Computed values

HSE06 predicts that the (110) surface of Bi2TeO6 [Cmce] (ending in O over Bi, from the bulk band edges) has an IP of 7.64 eV.
HSE06 gives a (001)-oriented surface of NaMo6Cl13 [P-1, triclinic] (Na termination above Cl, from the bulk band edges) an IP of 6.38 eV.
HSE06 gives a (110)-oriented surface of Sr6Pt(CN2)2N3 [P21212, orthorhombic] (Sr termination above N, Sr, N and N, from the bulk band edges) an IP of 2.51 eV.
HSE06 predicts that the (001) surface of CaCr2O4 [Pnma] (ending in O over CaO, from the bulk band edges) has an IP of 6.42 eV.